Calculated properties

HISS predicts that H_i near the Al2O3/Al0.25Ga0.75N(0001) interface (3.8 Å into the amorphous Al2O3 from interface 1, the Ga face, (0001), of Al0.25Ga0.75N against Al2O3, bonded to 1 O at charge +1, bonded to 2 Al at charge -1) (remark: one site in one model; a metastable level in HSE06; the same calculation in HSE06 missed its lab check) has an E(0/-1) − EV, with EV of Al0.25Ga0.75N of 1.71 eV.
TASK predicts that an N dangling bond (backed by three Ga) near the interface of SiO2 on the polar faces of Al0.25Ga0.75N (1.1 Å into the Al0.25Ga0.75N from interface 2, the N face, (000-1), of Al0.25Ga0.75N against SiO2) (remark: one site in one model; the defect moves or rebonds away from this site; not converged with the cell's size; the same calculation in HSE06 failed its lab check on Si and SiC) has an E(+1/0) − EV, with EV of Al0.25Ga0.75N of 0.99 eV.
TASK gives a near-interface N dangling bond with mixed back bonds (two Al, one Ga) for Si3N4 on polar-oriented Al0.25Ga0.75N (1.0 Å into the Al0.25Ga0.75N from interface 2, the N face, (000-1), of Al0.25Ga0.75N against Si3N4) (remark: one site in one model; the same calculation in HSE06 failed its lab check on Si and SiC) an E(0/-1) − EV, with EV of Al0.25Ga0.75N of 0.90 eV.